Calculated properties

ZrWTi₂O₈ in No. 47 was studied in DFT (PBEsol), where its theoretical bandgap equals 0.0 eV.
Within DFT-LDA, LiSbS₂ in No. 166 (fixed LiSbSe₂ cell) is found to have a theoretical bandgap of 0.8 eV.